Computed values

compound	symmetry	case	theory	remark	result
Pd4Ag3	I4/mmm	(101) surface, 8.3 Å film	GGA-PBEsol	-	surface formation energy 1.62 J/m²
CaRh3O4	Pm-3n	neutral O vacancy, 32-atom cell	revTPSS	doubtful: the average over energy may be far from the value at the Fermi level itself, and can even change the other way	electronic DOS in a window of about ±0.4 eV centered on the Fermi energy 0.839 states/eV per atom
Ba5 Bi1 Ge2	Fmmm	Si_{Ge}, substitution level 1/8	LDA	-	electronic DOS in a window of about ±0.4 eV centered on the Fermi energy 0.487 states/eV per atom
As3 Ca5	P6_3/mcm	Sr_{Ca} (14-fold site), substitution level 1/20	GGA-PBEsol	-	substitution energy 0.20 eV
(001) C2 Hf2 Ti1 surface	C2/m	d_slab = 5.9 Å	PBEsol+DMFT	-	long-time d-shell moment in the paramagnet (maximum over sites) 0.136 μB; highest instantaneous on-site magnetic moment of the d electrons 1.574 μB; quasiparticle mass enhancement 1.100
RbGaSbH	P3m1	(11-20) surface, 8.7 Å film	N12	-	calculated energy band gap 1.50 eV
S3 Sc6 Se2	C2/m	-	GGA-PBEsol	-	mean atomic volume 19.2 Å3/atom
inverse perovskite Ti3InN	-	Ca_{In}, substitution level 1/8	r²SCAN	doubtful: the moment doesn't fit the electron count, so bands are partly filled on this k-mesh	calculated energy of the lowest unoccupied state relative to the highest occupied state 0.000 eV
Co3 Cu3 Pt2	C222	-	HSE	doubtful: the cell isn't fully relaxed	electronic DOS in a window of about ±0.4 eV centered on the Fermi energy 0.281 states/eV per atom; spin polarization near EF -26.38 %; largest on-site spin moment 2.466 μB
S4 Sn1 Te1	Pmn2_1	-	TPSS	doubtful	electron effective mass 0.25 m_0
CaCuZnAl	R3m	neutral Ca-on-Al antisite, 32-atom cell, from the pure elements	GGA-PBEsol	-	E_form 1.70 eV
As3 Sb1 Te3	Cm	-	rev-vdW-DF2	-	mean atomic volume 27.5 Å3/atom